Q: What does DFT-HSE06 give for Al_Si–N_C in 3C-silicon carbide (global-minimum configuration found for each charge state) (remark: not checked against measurements)?
A: The lowest principal value of the elastic dipole (positive if it expands the crystal) (charge 0) is 0.5 eV, the middle principal value of the elastic dipole (positive if it expands the crystal) (charge 0) is 0.5 eV and the highest principal value of the elastic dipole (positive if it expands the crystal) (charge 0) is 1.1 eV.